1. Mo2 N1 (space group P63/mmc, no. 194): LAK density of states within about 0.2 eV of the Fermi energy 0.726 states/eV per atom